First-principles data

GGA-PBEsol predicts that fcc Ir Σ3(111)[1-10] symmetrical tilt grain boundary with C solute (one solute atom per 0.77 nm²) (remark: the same calculation in r2SCAN missed its lab check) has a segregation energy at the most stable site, relative to an interstitial site in bulk Ir (negative = favorable segregation) of 0.01 eV.